compound; case; functional; remark; principal value of A(⁶⁹Ga) closest to zero [MHz]; gallium-69 hyperfine parameter along the principal axis of second-strongest coupling [MHz]; ⁶⁹Ga principal hyperfine coupling constant (largest in magnitude) [MHz]
α-GaN; nearest-neighbor Al_Ga–Mn_Ga pair, charge -1, spin 5/2, about C1 symmetry, nucleus: Ga with 4 N at 1.90 to 1.96 Å, 3.2 Å from the atom with the most spin; HSE06; the isotropic part lacks core polarization; 7.31; 8.15; 9.40